Compound & Case & Method & Remark & Isotropic hyperfine constant a(²⁹Si) [MHz] & ²⁹Si anisotropic HFCC A_aniso (A∥ = A_iso + 2A_aniso) [MHz] \\
\hline
4H-SiC & point defect Nb(Si), 4H polytype, charge -1, spin 1, on the quasi-cubic site of Si, about C3v symmetry, nucleus: Si with 4 C at 1.88 to 1.90 Å, 4.52 Å from the atom with the most spin, mean of 3 alike & r2SCAN on HSE06 geometries & the isotropic part lacks core polarization & -3.13 & -0.12 \\
Si & Se(Si)–O(i) pair, charge +1, spin 1/2, about Cs symmetry, nucleus: Si with 4 Si at 2.35 to 2.36 Å, 3.7 Å from the atom with the most spin, mean of 2 alike & PBEsol on HSE06 geometries & probably depends on the cell's size; the isotropic part lacks core polarization & -16.5 & -0.76 \\